Sc15In16SbO48 in R3 by r²SCANh -> theoretical band gap in the presence of spin-orbit coupling 2.67 eV, density ρ 5.78 g cm⁻³, energy above the convex hull of competing phases 54 meV atom⁻¹
YBi17Sc6O36 in P1 by r²SCANh -> theoretical band gap in the presence of spin-orbit coupling 3.26 eV, density ρ 7.81 g cm⁻³, energy above the convex hull of competing phases 71 meV atom⁻¹
Ag8Ga7AlO16 in C2/m by r²SCANh -> theoretical band gap in the presence of spin-orbit coupling 1.98 eV, density ρ 7.21 g cm⁻³, energy above the convex hull of competing phases 2 meV atom⁻¹
HgZn7Ti8N16 in P1 by r²SCANh -> theoretical band gap in the presence of spin-orbit coupling 3.23 eV, density ρ 5.39 g cm⁻³, energy above the convex hull of competing phases 70 meV atom⁻¹
Y12Si5S28 in P1 by DFT-HSE06 -> theoretical band gap in the presence of spin-orbit coupling 2.67 eV; vs measured: Y6Si2.5S14 (alloy, hexagonal, P63): band gap 2.4 eV
Sc16HfGe15O56 in R-3m by DFT-HSE06 -> theoretical band gap in the presence of spin-orbit coupling 5.47 eV
Ag16Si7CS24 in P1 by r²SCANh -> theoretical band gap in the presence of spin-orbit coupling 2.41 eV, density ρ 4.42 g cm⁻³, energy above the convex hull of competing phases 41 meV atom⁻¹
(SeClF5)(SeF6)11 in P1 by DFT-HSE06 -> theoretical band gap in the presence of spin-orbit coupling 4.25 eV
SrCa15Al24O52 in R3m by DFT-HSE06 -> theoretical band gap in the presence of spin-orbit coupling 5.37 eV
Zr24W7N48Te in Cm by DFT-HSE06 -> theoretical band gap in the presence of spin-orbit coupling 2.61 eV
Hf7ZrO16 in P1 by DFT-HSE06 -> theoretical band gap in the presence of spin-orbit coupling 5.88 eV
YBi23Ge2O40 in P1 by r²SCANh -> theoretical band gap in the presence of spin-orbit coupling 3.36 eV, density ρ 8.98 g cm⁻³, energy above the convex hull of competing phases 12 meV atom⁻¹